When BaSrCa2Ni (space group P4/mmm, tetragonal) is calculated with r2SCAN, the width of the energy range where the principal components of Re ε differ in sign is 0.00 eV and the average interband contribution to Im(ε) in the 800–2500 nm range is 23.
We ran r2SCAN on BaSrHfSnO6 (space group F-43m, cubic) and found that its electron occupation of the 5p subshell per tin atom is 0.9, its centroid of the occupied Sn 5p PDOS (E_VBM = 0) is -3.79 eV, its electron occupation of the 2p subshell per oxygen atom is 5.1 and its centroid of the occupied O 2p PDOS (E_VBM = 0) is -1.79 eV.
When BaPdTlPb (space group Cmc21, orthorhombic) is calculated with r2SCAN, the g(EF) is 0.46 per eV per atom.
We ran r2SCAN on Tb(SO4)F·H2O (space group P21/c, monoclinic) and found that its electric field gradient Vzz at S is -0.60 ×10²¹ V/m², its EFG asymmetry (S) is 0.99, its absolute value of the nuclear quadrupole coupling constant of sulfur is 1.01 MHz, its highest nuclear quadrupole resonance frequency of sulfur is 0.584 MHz, its electric field gradient Vzz at F is 4.26 ×10²¹ V/m² and its EFG asymmetry (F) is 0.69.
When RbYVCl6 (space group P-31c, trigonal) is calculated with r2SCAN+U+rVV10, the formation energy per atom is -2.21 eV per atom.
We ran r2SCAN on BaNi2AsP (space group I4mm, tetragonal) and found that its average interband contribution to Im(ε) in the 800–2500 nm range is 15.
When Hf2WGa2 (space group P4/mbm, tetragonal) is calculated with r2SCAN, the wavelength of the dip in reflectivity is 650 nm and the minimum reflectance of the dip is 37 %.
When ScGeSe (space group P4/nmm, tetragonal) is calculated with r2SCAN, the bulk modulus B is 84 GPa.
When TiRhSn (space group P-62m, hexagonal) is calculated with r2SCAN, the calculated VBM–CBM gap is 0.00 eV.
We ran r2SCAN on Hf2Mn12P7 (space group P-6, hexagonal) and found that its shear elastic modulus is 89.5 GPa, its tensile modulus is 208 GPa, its Poisson coefficient is 0.16, its calculated density is 7.59 g/cc, its B is 103 GPa and its elastic anisotropy index Aᵁ is 0.20.
We ran r2SCAN on DyFeB4 (space group Pbam, orthorhombic) and found that its elastic constant C11 is 519 GPa, its elastic constant C12 is 71.2 GPa, its elastic constant C13 is 68.4 GPa, its elastic constant C22 is 506 GPa, its elastic constant C23 is 72.3 GPa and its elastic constant C33 is 365 GPa.
When Sr3MgMn2O7 (space group Pmm2, orthorhombic) is calculated with r2SCAN+U, the magnetization is 0.32 T and the Fermi-level spin polarization is 68 %.
We ran r2SCAN on Y2Pd5Au (space group I4/mmm) and found that its interband ε2 at 0.5 eV is 9.4, its interband ε2 at 0.75 eV is 4.4, its interband ε2 at 1 eV is 3.1, its interband ε2 at 1.25 eV is 4.2, its interband ε2 at 1.5 eV is 17 and its interband ε2 at 2 eV is 26.
We ran r2SCAN+U on LiNbO3-type manganese(II) titanate and found that its electric field gradient Vzz at Mn is 3.27 ×10²¹ V/m², its EFG asymmetry (Mn) is 0.00, its absolute value of the nuclear quadrupole coupling constant of manganese is 26.1 MHz, its highest nuclear quadrupole resonance frequency of manganese is 7.83 MHz, its electric field gradient Vzz at Ti is 2.02 ×10²¹ V/m² and its EFG asymmetry (Ti) is 0.00.
We ran r2SCAN on Cu2AuAlS4 (space group I-42m, tetragonal) and found that its average Bader volume of Cu is 13.1 Å³, its average Bader volume of Au is 22.9 Å³, its average Bader volume of Al is 5.3 Å³ and its average Bader volume of S is 24.5 Å³.
We ran r2SCAN on PrNi4B (space group P6/mmm, hexagonal) and found that its electron occupation of the 5d subshell per praseodymium atom is 2.5, its EF-referenced center of mass of the occupied Pr 5d partial DOS is -3.01 eV, its electron occupation of the 3d subshell per nickel atom is 8.8, its EF-referenced center of mass of the occupied Ni 3d partial DOS is -2.09 eV, its electron occupation of the 2p subshell per boron atom is 2.6 and its EF-referenced center of mass of the occupied B 2p partial DOS is -4.31 eV.
When Pd9GaSn2 (space group P4/mmm, tetragonal) is calculated with r2SCAN, the real part ε1 of the complex permittivity for 633 nm light is -8.3 and the imaginary part of the dielectric function at 633 nm is 36.
When Y5Ni2Au (space group I4/mcm, tetragonal) is calculated with r2SCAN, the volume is 23.5 Å³ per atom.
When LaNiAl5 (space group P4/mmm, tetragonal) is calculated with r2SCAN, the worst-axis resistivity scaling figure of merit ρ0 × λ is 24.2 ×10⁻¹⁶ Ω m².
We ran r2SCAN on RuPd3In4 (space group P4/mmm, tetragonal) and found that its 400–700 nm absorption cross section per volume of a sphere in water in the small-particle limit is 25 μm²/μm³ and its 700–1350 nm absorption cross section per volume of a sphere in water in the small-particle limit is 6.0 μm²/μm³.
We ran r2SCAN+rVV10 on C8H4F3N (space group P21/c) and found that its electron occupation of the 2p subshell per carbon atom is 2.6, its centroid of the occupied C 2p PDOS (E_VBM = 0) is -4.30 eV, its electron occupation of the 1s subshell per hydrogen atom is 0.7, its centroid of the occupied H 1s PDOS (E_VBM = 0) is -5.11 eV, its electron occupation of the 2p subshell per nitrogen atom is 3.5 and its centroid of the occupied N 2p PDOS (E_VBM = 0) is -2.40 eV.
We ran r2SCAN on AuAlSn (space group P4/nmm, tetragonal) and found that its electron occupation of the 5p subshell per tin atom is 2.5 and its EF-referenced center of mass of the occupied Sn 5p partial DOS is -3.40 eV.
When Y8CuTe4Se3 (space group R-3m, rhombohedral) is calculated with r2SCAN+rVV10, the CIELAB lightness is 56, the a* is 11, the b* coordinate in CIELAB colour space is 2 and the C* value in CIELAB color space is 11.
We ran r2SCAN on SrPd2Ga3 (space group Cmcm, orthorhombic) and found that its elastic constant C44 is 37.6 GPa, its elastic constant C55 is 8.4 GPa and its elastic constant C66 is 35.1 GPa.
We ran r2SCAN on MgPdZn6 (space group C2/m, monoclinic) and found that its Zn–Zn nearest-neighbor distance is 2.51 Å, its minimum Pd–Zn interatomic distance is 2.65 Å and its minimum Mg–Zn interatomic distance is 2.75 Å.
We ran r2SCAN on AgMg(SeO3)2 (space group C2/m, monoclinic) and found that its mean atoms-in-molecules (AIM) charge on Ag is 0.97 e, its mean atoms-in-molecules (AIM) charge on Mg is 1.78 e, its mean atoms-in-molecules (AIM) charge on Se is 2.03 e and its mean atoms-in-molecules (AIM) charge on O is -1.14 e.
When LaRhCuSn2 (space group P4/nmm, tetragonal) is calculated with r2SCAN, the reflectivity (450 nm) is 49 %, the reflectivity (550 nm) is 54 %, the reflectivity (633 nm) is 55 % and the reflectivity (650 nm) is 55 %.
When ScRh4Zn8 (space group I4/mmm) is calculated with r2SCAN, the g(EF) is 0.34 per eV per atom.
When C12H20Cl2CuN4O12 (space group P-1, triclinic) is calculated with r2SCAN+rVV10, the site-resolved magnetic moment (Cu) is 0.61 Bohr magnetons.
We ran r2SCAN on LaCuO3 (space group P4/mbm, tetragonal) and found that its density of states effective mass for electrons is 2.2 m_e, its conduction band effective density of states Nc at 300 K is 8.2e+19 cm^-3, its energy difference from the first conduction band to the next with the same spin is 0.00 eV, its effective mass of a hole (m*h) is 0.57 m_e, its density-of-states mass md* for holes is 3.3 m_e and its Nv at 300 K is 1.5e+20 cm^-3.
When Ag4Au4In (space group I4/mmm) is calculated with r2SCAN, the Ag-4d N(EF) per eV per Ag atom is 0.046, the Au-5d N(EF) per eV per Au atom is 0.074, the In-5s N(EF) per eV per In atom is 0.12 and the In-5p N(EF) per eV per In atom is 0.47.
We ran r2SCAN on La3Pd2Pt2Ge4 (space group Immm, orthorhombic) and found that its real part ε1 of the complex permittivity for 633 nm light is 0.32 and its imaginary part of the dielectric function at 633 nm is 9.9.